DFT results

Formula & Symmetry & Theory & λ⟨ω²⟩ [meV²] & Allen–Dynes logarithmic average frequency [meV] \\
\hline
BeHfSi & P63/mmc, hexagonal & GGA-PBEsol & 174 & 25.0 \\
BeZrSi & P63/mmc, hexagonal & GGA-PBEsol & 186 & 29.2 \\